Calculated properties

HSE06//r2SCAN+rVV10 run on restructured low-cristobalite SiO2(101) carrying NH2, after uptake of 0.6 HCl nm⁻², 1.63 nm² cell (remark: the surface is metastable, as it has a lower form) finished: vacuum potential energy step change from the unmodified surface, relative to the deep-slab potential = 1.02 eV
DD-PBE0 on HSE06 geometries run on monoclinic hafnium oxide, Y-Mg pair (Y_Hf–Mg_Hf), charge 0, spin 1/2, about C1 symmetry, nucleus: Hf with 7 O at 2.05 to 2.29 Å, 2.29 Å from the atom with the most spin (remark: the isotropic part lacks core polarization) finished: isotropic component of the ¹⁷⁷Hf hyperfine tensor = -7.57 MHz, ¹⁷⁷Hf anisotropic hyperfine parameter b (A∥ = a + 2b) = 0.34 MHz
PBEsol run on a-InGaZnO4 surface at a coverage of 6.9 OH/nm², band of the umbrella of CH3 bonded to C (mixed with the wag of CH2 bonded to C and N; 2 modes per cell) at the reacting site before the step O-SiH2(NEt2)* + H2O → O-SiH2(OH)* + HNEt2 (earlier: SiH2(NEt2)2 binds at O-H and loses NEt2 as HNEt2), 1.2 nm² cell (remark: such values missed their lab check in r2SCAN+rVV10; one small patch, and a learned potential made the glass) finished: intensity-weighted harmonic frequency ΣI_iω_i/ΣI_i = 1335 cm^-1
optB86b-vdW on r2SCAN geometries run on Ti3SiC2 (P63/mmc), La on Si's site (remark: not checked against measurements) finished: defect formation energy of dissolved La, chemical potentials fixed by bulk La and bulk Si = 2.75 eV
PBE0-D3(BJ)//ωB97X-D3(BJ) run on gas-phase oxidative addition Ir(EtCp)(CO) + CH3CH2I → Ir(C2H5)(EtCp)I(CO) (remark: the same calculation in ωB97M-V missed its lab check on transition metals' reaction enthalpies; strong spin-orbit coupling is left out) finished: ΔHr(T = 298 K) = -269.6 kJ/mol
r2SCAN+rVV10 run on bare InP(110), surface In atom (bonded to 3 P, and to F of the adsorbate; 0.4 Å below the adsorbate-free surface's top heavy atom; one of 2 alike) beside reacted SF6 (split into F3S (with no bond to the surface), 2 × F (on In) and F (on P)), coverage 0.68 per nm² (remark: other products may be lower) finished: shortest In–P bond length = 2.50 Å, longest In–P bond length = 2.59 Å, bond length between surface In and adsorbate F = 2.12 Å
PBEsol ΔSCF on r2SCAN geometries run on hexagonal La2O3 (P-3m1), vanadium (V, which isn't a vacancy) on La's site, charge +2, atom: O with 5 La at 2.40 to 2.85 Å, 3.6 Å from the defect (remark: such values missed their lab check) finished: O 1s binding energy shift with respect to the corresponding site in the pristine bulk = -0.10 eV, O 1s core-level binding energy shift relative to the average over O sites in the perfect crystal = -0.36 eV
HSE06 run on 4H-SiC (P63mc), Re on Si's site, 4H polytype, charge +2, spin 1/2, on the quasi-cubic site of Si, about C1 symmetry, nucleus: Si with 4 C at 1.87 to 1.94 Å, 3.18 Å from the atom with the most spin finished: ∫(ρ↑ − ρ↓) dV over the atom's Voronoi cell = 0.015 electrons, spin-up minus spin-down s occupation in the atom's PAW sphere = 0.003 electrons, p-orbital spin population in the atom's PAW sphere = 0.008 electrons, d-orbital spin population in the atom's PAW sphere = 0.001 electrons
transition-state theory on RPBE//r2SCAN+rVV10 run on unpassivated Cu(100) surface, reaction WCl5 → WCl4* + Cl* (dissociative adsorption), 1.01 nm² cell (remark: r2SCAN+rVV10 missed its lab check on barriers) finished: log10(k/s⁻¹) from the adsorbed state at 100 °C = 10.1, log10(k/s⁻¹) from the adsorbed state at 200 °C = 10.7, log10(k/s⁻¹) from the adsorbed state at 300 °C = 11.1, log10(k/s⁻¹) from the adsorbed state at 400 °C = 11.4
r2SCAN+rVV10 run on hydroxylated α-Al2O3(0001), with 15.3 bridging OH per nm², C atom (in a molecule with no bond to the surface; bonded to 3 H and Pt; one of 3 alike) of intact adsorbed Pt(MeCp)Me3, coverage 0.73 per nm² finished: C-H bond distance = 1.09 Å, C-Pt bond distance = 2.06 Å, z coordinate relative to the highest non-hydrogen atom of the slab without adsorbate = 5.6 Å
HSE06 run on baddeleyite (zirconia), Mg-Mg pair (Mg_Zr–Mg_Zr), in its lowest form at each charge (remark: the pair may not be bound; not checked against measurements) finished: min eig(Pij), elastic dipole tensor, q = -4, EF − E_VBM = 0 (positive for expansion) = -4.7 eV, intermediate principal value of the elastic dipole tensor (positive = expansive) for charge state -4, Fermi level at the VBM = -1.3 eV, largest eigenvalue of the defect force-dipole tensor at charge -4, with the Fermi level at the valence band edge (positive when the defect expands the lattice) = 15.1 eV
r²SCAN run on beta-gallium oxide (C2/m, monoclinic), S replacing O, on the O site with 3 Ga neighbours at a mean 1.91 Å, net spin 0 μB at charge +4 and 1 μB at charge +3, in a metastable form at charge +4 (remark: it has rearranged away from the named sites; the same atoms are lower as another defect; one charge is never the lowest (negative U); this method missed its lab check) finished: (4+/3+) transition level above the valence band = 0.67 eV, (4+/3+) transition level below the conduction band = 2.35 eV
ωB97M-V/C-PCM//B3LYP-D4 run on In–O bond cleavage in In(OH)2(H2O)-OIn(OH)2(H2O) (a cluster model of In2O3) by NH3 in aqueous solution, 3 further explicit waters, etchant at 1 mol/L, an alternative to the lowest path found, a path on which the metal first binds the new group (remark: this method missed its lab check; the metal has fewer neighbors than in many solids, so may react far more easily than its film; the metal may hold too few waters; ωB97M-V's barriers on metals are below measured ones; forms with a further bridge, which can be much lower, were left out) finished: ΔG‡ at 25 °C (maximum rise in G from the reactants or any prior minimum) = 61.8 kJ/mol
rev-vdW-DF2 run on vanadium on In's site in free-standing monolayer InSe (remark: not checked against measurements) finished: formation energy in charge state 0, referenced to the bcc V and solid In elemental phases = 1.14 eV
optB88-vdW//rev-vdW-DF2 run on CH3CHI adsorbate on Ru(0001) predosed with 1.3 dmpd per square nanometre, 1.59 nm² cell, dmpd: 2,4-dimethylpentadienyl (remark: the same calculation in rev-vdW-DF2 missed its lab check on clean surfaces; the clean surface's cell may differ in width) finished: shift in adsorption energy vs. the clean surface (positive if weaker) = -1.55 eV
HSE06 run on cubic yttrium oxide, O-Hf pair (O_i–Hf_Y), charge 0, spin 1/2, on the Y site with 6 O at a mean 2.28 Å, about C1 symmetry, nucleus: Y with 6 O at 2.25 to 2.30 Å, 4.15 Å from the atom with the most spin (remark: this charge is never the stable one; the isotropic part lacks core polarization) finished: ⁸⁹Y Fermi contact coupling a_iso = -4.04 MHz, ⁸⁹Y uniaxial hyperfine constant (A∥ − a_iso)/2 = -1.52 MHz
r2SCAN+rVV10 run on a single Co adatom on Mo(110) with Sb in a quarter of its top layer (remark: this method missed its lab check on metal adatoms; the adatom is metastable, as it's lower once it enters or rearranges the surface; functionals disagree on its spin; the added element's arrangement is assumed) finished: energy change on adsorbing an isolated atom on the surface (negative if bound) = -3.520 eV
r2SCAN + T-matrix and Boltzmann transport run on Ge (germanium), Ni at a substitutional site, neutral, 1e20 defects/cm³ (remark: this method missed its lab check; rough, as its electronic state depends on the k-points) finished: lattice thermal conductivity κL at room temperature in the mass-only approximation for defect scattering = 59.6 W/mK, κ_lat at room temperature with the defect modeled as a pure force-constant perturbation = 20.3 W/mK
r²SCAN run on AlSb:Ge (F-43m, N_Ge = 5.4×10²⁰ cm⁻³, 3.12% of Al sites), periodic array of neutral dopants, at the undoped r2SCAN+rVV10 lattice, no spin-orbit coupling (remark: not checked against measurements) finished: conduction-band velocity normalised to the undoped value, after correction for supercell folding, at the energy to which one electron per dopant would fill the band = 0.96, spectral weight of the unfolded conduction band at the level corresponding to one electron per dopant = 79 %, Ge-projected weight of the conduction band at the EF expected for one electron per dopant = 3.5 %, contribution of the replaced host atom to the conduction band before doping, at the Fermi level for one electron per dopant = 1.4 %
LAK on r2SCAN geometries run on In-Ga-Zn oxide (amorphous, 3:1:1 metal atomic ratio), In atom (bonded to 5 O; to 6 O without the defect; 2.28 Å from the defect) at an O vacancy with one H 2.8 Å away (charge -1; as H on metal; the missing O was bonded to 3 In; the metals nearest to the vacant site are In at 1.6 Å, In at 1.8 Å, In at 2.3 Å, In at 3.2 Å and Ga at 3.6 Å) (remark: such values missed their lab check, which had only other elements; a learned potential made the glass; it may ionize in a larger cell; metals trap two of the electrons, and in HSE06 such forms are almost never as stable as charge +1) finished: ¹¹⁵In quadrupolar coupling constant C_Q = -365 MHz
r2SCAN+rVV10//rev-vdW-DF2 run on AlH3(N(CH3)3) adsorbed on Al-terminated γ-TiAl(110) precovered with 8.8 CH3 per nm², 1.37 nm² cell (remark: the same calculation in rev-vdW-DF2 missed its lab check on clean surfaces; the surface itself rearranges; the layer rearranges into a lower form than its reference; it may split as it lands; the search may have missed a lower arrangement of the layer; may include a further rebuilding of the surface; the layer is metastable; the slab's lower magnetic state isn't used) finished: adsorbate binding energy (negative = attractive) = -1.75 eV, shift in adsorption energy vs. the clean surface (positive if weaker) = 0.41 eV
RPBE//rev-vdW-DF2 run on Ni(Me-amd) adsorbed on Al-terminated Ni2Al3(10-11), Me-amd: N,N'-dimethylacetamidinate (remark: the same calculation in rev-vdW-DF2 missed its lab check) finished: E_f (vs. Ni(s), CH4(g), NH3(g), H2(g)) = 3.79 eV
transition-state theory on r2SCAN+rVV10 run on Si0.5Ge0.5(100) surface with OH on the Si atom and H on the Ge atom of every dimer, on alternating sides of the dimer row, etch step (*GeH)(*Si)2Si(OH) + HF(g) → (*GeH)(*Si)2SiF + H2O(g) (HF replacing OH), at the Si that starts bonded to O at 1.66, Si at 2.35, Si at 2.36 and Ge at 2.47 Å, whose 1.66 Å bond breaks, 1.22 nm² cell (remark: this method missed its lab check on barriers; one random arrangement of the alloy) finished: log10 reaction rate (s⁻¹ per free site, from gas, 1 Torr, 250 °C) = -2.2, log10 reaction rate (s⁻¹ per free site, from gas, 1 Torr, 600 °C) = -0.4, log10(k/s⁻¹) for barrier crossing from the adsorbed state at 25 °C = -6.7, log10(k/s⁻¹) for barrier crossing from the adsorbed state at 250 °C = 1.3, log10(k/s⁻¹) for barrier crossing from the adsorbed state at 600 °C = 5.6
LAK on r2SCAN geometries run on amorphous indium-zinc oxide (1:3 In:Zn), O atom (bonded to 1 In and 3 Zn; to 4 Zn without the defect; 2.95 Å from the defect) at an O vacancy (charge +2; the missing O was bonded to 1 In and 2 Zn; nearest metals Zn at 2.2 Å, In at 2.2 Å, Zn at 2.2 Å, Zn at 2.5 Å and Zn at 2.8 Å) (remark: such values missed their lab check; a learned potential made the glass) finished: ¹⁷O QCC (C_Q) = 1.59 MHz
r²SCAN run on amorphous In-Ga-Zn oxide (In:Ga:Zn = 3:2:1), Ga atom (bonded to 5 O; 3.83 Å from the defect) at interstitial H (charge +1; as a hydroxyl; nearest metals Ga at 2.2 Å, Ga at 2.4 Å, Zn at 2.5 Å, In at 3.0 Å and In at 3.0 Å) (remark: such values missed their lab check; a learned potential made the glass) finished: gallium-71 quadrupolar coupling C_Q = -10.7 MHz, asymmetry ηQ of the quadrupole coupling tensor = 0.33
optB88-vdW//rev-vdW-DF2 run on SiH3OCH(CH3)2* on Si/Ti-terminated Ti5Si3(0001) (remark: the same calculation in rev-vdW-DF2 missed its lab check on binding energies; the program warned about an electronic state) finished: harmonic Gibbs free energy of adsorption at 10 Pa and 200 °C = -1.49 eV, harmonic Gibbs free energy of adsorption at 10 Pa and 300 °C = -1.19 eV, harmonic Gibbs free energy of adsorption at 10 Pa and 400 °C = -0.89 eV
CCSD(T)//ωB97X-D3(BJ) run on gas-phase dissociation Zr(MeCp)Me → Zr(MeCp) + CH3 (remark: not checked against measurements; a ground state's spin is unsure) finished: BDE at 0 K = 3.17 eV
optB88-vdW//rev-vdW-DF2 run on Al(dmap)(CH3)2 adsorbed on Al/Ni-terminated NiAl(110) precovered with 2.4 dmap per nm², 1.64 nm² cell, dmap: 1-dimethylamino-2-propoxide (remark: the same calculation in rev-vdW-DF2 missed its lab check on clean surfaces; the layer has a lower arrangement that the search missed; it binds differently on the clean surface) finished: shift in adsorption energy vs. the clean surface (positive if weaker) = 0.81 eV
r2SCAN+rVV10//rev-vdW-DF2 run on dissociation of adsorbed Ni(CH2CHCH2)2 into adsorbed Ni(CH2CHCH2)(CH2CCH2) and adsorbed H on Ni-terminated δ-Ni2Si(100), axes ordered b < a < c, at a CH2CHCH2 precoverage of 2.9 nm⁻², 1.05 nm² cell (remark: the same calculation in rev-vdW-DF2 missed its lab check on clean surfaces' barriers; the layer rearranges into a higher form than its reference, and a lower one may exist; it binds differently on the clean surface) finished: transition-state destabilisation relative to the clean surface, both energies referenced to the gas (positive = less stable) = 2.47 eV
harmonic transition-state theory on r2SCAN+rVV10//rev-vdW-DF2 run on surface step SiIOH* → OH* + SiI* on molybdenum/silicon-terminated tetragonal MoSi2(110) (remark: the same calculation in rev-vdW-DF2 missed its lab check on barriers) finished: log10 of the forward rate constant in s⁻¹ at 200 °C = 0.4, log10 of the forward rate constant in s⁻¹ at 300 °C = 2.4, log10 of the forward rate constant in s⁻¹ at 400 °C = 3.9, log10 of the reverse reaction rate per site in s⁻¹ at unit coverages and 300 °C = 5.0
r2SCAN+rVV10 run on (111)-oriented silicon in which every top surface atom carries one H atom, etch step (*Si)3Si(OH) + H2O2(g) → (*Si)2Si(OH)2 + *Si(OH) (H2O2 breaking the Si-Si back bond), 1.15 nm² cell finished: change in outward dipole moment per cell after the reaction step and removal of any gaseous product, relative to the surface before the step = -0.08 e Å
HSE06 on r2SCAN geometries run on In-Ga-Zn oxide (amorphous, 1:3:6 metal atomic ratio), O atom (neighbours Ga at 1.91 Å (which has 4 O), Zn at 1.92 Å (3 O), Zn at 2.07 Å (4 O), Zn at 2.39 Å (5 O); 2.42 Å from the defect) at an O vacancy holding one H (charge +1; as H on metal; the missing O was bonded to 1 Ga and 3 Zn; nearest metals Ga at 1.7 Å, Zn at 2.0 Å, Zn at 2.1 Å, Zn at 2.6 Å and Zn at 3.4 Å) (remark: such values missed their lab check; a learned potential made the glass) finished: ¹⁷O QCC (C_Q) = 4.53 MHz, asymmetry ηQ of the quadrupole coupling tensor = 0.65